Calculated properties

We ran r2SCAN meta-GGA on a Ga atom (bonded to 5 O at 1.85 to 2.06 Å) in low-density a-InGaZnO<sub>4</sub> (ρ = 4.75 g/cm³) (pristine structure from quench run 7) (remark: such values missed their lab check; a learned potential made the glass) and found that its ⁷¹Ga quadrupole coupling constant (C_Q) is 8.0 MHz and its η (EFG) is 0.52.